Simulation summary

With DFT-r2SCAN, we obtain for Zr<sub>2</sub>Ti<sub>4</sub>Co<sub>3</sub>N<sub>3</sub> [C2/c] a ρλ along the worst axis of 53.4 ×10⁻¹⁶ Ω m². Calculations on Hf<sub>6</sub>PtAl<sub>2</sub> [P-62m] with DFT-r2SCAN yield an EFG V<sub>zz</sub> (Al) of 3.32 ×10²¹ V/m², an asymmetry parameter of the electric field gradient at Al of 0.00, a magnitude of the Al quadrupole coupling constant of 11.8 MHz and a highest nuclear quadrupole resonance frequency of aluminum of 3.53 MHz. Calculations on K<sub>3</sub>La<sub>2</sub>HoTe<sub>6</sub> [C2/m] with r2SCAN+rVV10 yield a formation energy of -1.71 eV atom⁻¹. With DFT-r2SCAN, we obtain for La<sub>5</sub>Pt<sub>2</sub>O<sub>12</sub> [C2/m] a mean Bader charge on lanthanum atoms of 2.16 e, a mean Bader charge on platinum atoms of 1.69 e and a mean Bader charge on oxygen atoms of -1.18 e. With r2SCAN+rVV10, we obtain for Ag<sub>2</sub>ReCl<sub>7</sub> [C2/c] a formation energy of -0.73 eV atom⁻¹. Calculations on AgScNpSe<sub>4</sub> [Imma] with r2SCAN+rVV10 yield a magnetization M of 0.00 μB/atom. Calculations on In<sub>4</sub>GaSn [C2/m] with DFT-r2SCAN yield a Re ε<sub>r</sub> at 633 nm wavelength of -34 and an imaginary part of the dielectric function at 633 nm of 29. With DFT-HSE06, we obtain for FrCm(SeO4)2 [P-3] a computed minimum direct band gap of 5.56 eV and a computed band gap in the presence of spin-orbit coupling of 4.97 eV. With r2SCAN+rVV10, we obtain for C<sub>15</sub>H<sub>15</sub>Cl<sub>5</sub>Cu<sub>5</sub>N<sub>3</sub>S<sub>3</sub> [Cm] a mean Bader charge on nitrogen atoms of -1.35 e, a mean Bader charge on hydrogen atoms of 0.21 e, a mean Bader charge on copper atoms of 0.55 e, a mean Bader charge on carbon atoms of 0.17 e, a mean Bader charge on sulfur atoms of -0.31 e and a mean Bader charge on chlorine atoms of -0.68 e. Calculations on Ni<sub>4</sub>InSn<sub>6</sub> [I-42m] with DFT-r2SCAN yield an interband contribution to ε<sub>2</sub> at 3 eV of 18 and an interband contribution to ε<sub>2</sub> at 5 eV of 7.6. Calculations on CsSnI<sub>4</sub> [Cmcm] with r2SCAN+rVV10 yield an EFG V<sub>zz</sub> (Cs) of 1.38 ×10²¹ V/m², an asymmetry parameter of the electric field gradient at Cs of 0.56, a magnitude of the Cs quadrupole coupling constant of 0.114 MHz, a highest nuclear quadrupole resonance frequency of cesium of 0.024 MHz, an EFG V<sub>zz</sub> (Sn) of 11.5 ×10²¹ V/m² and an asymmetry parameter of the electric field gradient at Sn of 0.07. With DFT-r2SCAN, we obtain for Ti<sub>3</sub>CoIr<sub>2</sub> [P4/mmm] a partial DOS of Ti 3d states at E<sub>F</sub> per eV and Ti atom of 0.90, a partial DOS of Co 3d states at E<sub>F</sub> per eV and Co atom of 0.23 and a partial DOS of Ir 5d states at E<sub>F</sub> per eV and Ir atom of 0.36.